Calculated properties

DFT (r2SCAN) gives Ba2AgZn6Ga (C2/m) a 400–700 nm absorption cross section per volume of a sphere in water in the small-particle limit of 18 μm²/μm³ and a 700–1350 nm absorption cross section per volume of a sphere in water in the small-particle limit of 5.0 μm²/μm³.
DFT (r2SCAN) gives Rb2K2V2O7 (C2/m) a me* along [101] of 4.1 m_e, an electron effective mass me* along the b direction of 4.5 m_e and an electron m* at 22° relative to [101̄] of 5.5 m_e.
hybrid DFT (HSE06) gives RbAgTiBr6 (P312) a computed band-gap energy of 2.04 eV.
DFT (r2SCAN) gives Ta₃TiGe₂C₂ (P3m1, trigonal) a K0 of 206 GPa.